DFT results

Within rev-vdW-DF2//r²SCAN+rVV10, Mo(CO)6 adsorbed on a full inhibitor layer of ethanethiol (bound by EtSH → C2H5S* + ½ H2; 5.0 per nm²) on TiN (100), bare (1.78 nm² surface unit cell) (remark: not checked against measurements; its electronic state is in doubt) is found to have a molecular adsorption energy (negative if bound) of -0.31 eV. Within r²SCAN+rVV10, tetrakis(dimethylamido)hafnium adsorbed on a full inhibitor layer of butyltrihydroxysilane (bound by Si(nBu)(OH)3 + OH* → SiC4H11O3* + H2O; 4.2 per nm²) on amorphous HfO2 with 6.7 OH per nm² (1.19 nm² cell) (remark: not checked against measurements; one patch of a glass that a learned potential made; the reference layer relaxed to a lower form) is found to have a molecular adsorption energy (negative if bound) of -0.75 eV. Within r²SCAN+rVV10, TaCl5 adsorbed on a full inhibitor layer of butanethiol (bound by BuSH → C4H9S* + ½ H2; 6.1 per nm²) on bare W(110) (1.48 nm² cell) (remark: not checked against measurements) is found to have a molecular adsorption energy (negative if bound) of -0.69 eV. Within r²SCAN+rVV10, Co(CO)3(NO) adsorbed on a full inhibitor layer of aniline (bound by aniline → C6H6N* + ½ H2; 5.4 per nm²), less one molecule per cell, on clean Cu(111) (1.48 nm² surface unit cell) (remark: not checked against measurements) is found to have a molecular adsorption energy (negative if bound) of -0.26 eV. HfCl4 adsorbed on a full inhibitor layer of (dimethylamino)trimethylsilane (bound by SiMe3(NMe2) + H* → SiC3H9* + C2H7N; 2.5 per nm²), less one molecule per cell, on SiO2(101) (α-cristobalite, 4.9 single SiOH/nm²) (1.63 nm² surface unit cell) was studied in rev-vdW-DF2//r²SCAN+rVV10 (remark: not checked against measurements), where its molecular adsorption energy (negative if bound) equals -0.90 eV.